Pb10ZnCr6Si2O32F2 [P-1]
functional: r2SCAN meta-GGA
E_f: -1.90 eV per atom

monoclinic O2 S1 Sc1 Y1 [No. 11]
functional: r2SCAN meta-GGA
Vzz at the S nucleus: -2.00 ×10²¹ V/m²
quadrupole asymmetry parameter for sulfur: 0.99
magnitude of the S quadrupole coupling constant: 3.35 MHz
highest NQR transition frequency for S: 1.93 MHz

monoclinic Ac2 Rb3 S6 U1 [No. 12]
functional: r²SCAN+rVV10
theoretical Eg: 0.32 eV

tetragonal Ce1 O1 P1 Ru1 [No. 129]
functional: r2SCAN meta-GGA
occupation n_3p per P atom: 3.4
occupied P 3p band centre relative to EF: -4.39 eV
occupation n_2p per O atom: 4.6
occupied O 2p band centre relative to EF: -4.74 eV

olivine-type MgAl2S4
functional: r²SCAN shifted to the HSE06 gap
long-wavelength refractive index: 2.25
ε_inf: 5.04
refractive index at 589 nm: 2.32
optical birefringence (λ → ∞): 0.067
birefringence at 589 nm: 0.076
Abbe number (νd): 25

cubic Al1 Sc3 [No. 221]
functional: r2SCAN meta-GGA
real part ε1 of the complex permittivity for 633 nm light: -7.1
imaginary permittivity ε″ at 633 nm: 16

rhombohedral Co1 Cu1 Te6 [No. 148]
functional: r2SCAN meta-GGA
volume per atom: 24.8 Å³ per atom

triclinic C14H17N3O4S [No. 2]
functional: r²SCAN+SOC
spin splitting ΔEVB: 0.00 meV
VB spin-splitting coefficient α: 0.00 eV Å
spin splitting ΔCB: 0.00 meV
spin-splitting parameter α of the conduction band: 0.00 eV Å